Computed values

## Fr2NaInCl6 in Fm-3m
HSEsol results
ΔH_f: -1.80 eV per atom

## Sc2VTe4 in Cm
r2SCAN+rVV10 results
ΔH_f: -1.20 eV per atom

## RhVO4 in Cmmm
r²SCAN results
ΔH_f: -1.80 eV per atom

## Be4SnS4 in Pm, ISPIN = 1
r2SCAN+rVV10 results
ΔH_f: -0.95 eV per atom

## Mn2Co4Ga in R-3m
r²SCAN results
ΔH_f: -0.17 eV per atom

## Ba5CuC2O2 in P2/m
r²SCAN results
ΔH_f: -0.71 eV per atom

## MnSc2HfSe6 in P-31m
r2SCAN+rVV10 results
ΔH_f: -1.62 eV per atom

## AlSi6 in Cmmm
r²SCAN results
ΔH_f: 0.03 eV per atom